| Compound | Symmetry | Case | Functional | Density of states within about 0.4 eV of the Fermi level [states/eV per atom] |
|---|---|---|---|---|
| BaPtZn | #194 | zinc-site indium, site fraction 1/12 | MS-B86bl | 0.457 |
| Zr2Ni2Sn | #136 | - | r2SCAN+rVV10 | 0.509 |
| TiWSi | #62 | neutral silicon vacancy, 24-site supercell | GGA-PBEsol | 0.541 |
| NbPt5Pd2 | #139 | - | GGA-PBEsol | 0.867 |